DFT results

r2SCAN+rVV10 predicts that the band of the Hf-O stretch of OH bonded to Hf (mixed with the bend of OH bonded to Hf; the 2nd highest in wavenumber of 3 such; one mode per cell) at the reacting site before the step Hf-O-H* + ZnEt2 → Hf-O-ZnEt* + C2H6 (earlier: HfCl4 binds at O-H and loses Cl as HCl, then H2O replaces the grafted group's Cl with OH, releasing HCl (three times)) on (101)-oriented alpha-cristobalite SiO2 with 4.9 Q3 Si-OH surface sites per nm² (1.6 nm² cell) (remark: less sure, as it couples to atoms that were held) has a proportion of the band due to the named motion of 52 %.